Compound; System; Method; Remark; Shortest Ta–Cl bond length [Å]; Longest Ta-Cl bond distance [Å]; Shortest Ta–O_surf bond distance [Å]; d_max(Ta–O_surf) [Å]; Vertical distance above the highest heavy atom of the adsorbate-free surface [Å]
hydroxylated (-111) surface of monoclinic HfO2 with 2.3 terminal and 2.3 bridging OH groups per nm²; "Ta atom (in Cl4Ta; bonded to 4 Cl, and to 2 O of the surface) of the adsorbed product of the step O-H* + TaCl5 → O-TaCl4* + HCl, at a coverage of 0.76/nm²"; r2SCAN+rVV10; the product may have lower forms; 2.32; 2.49; 1.81; 2.10; 1.0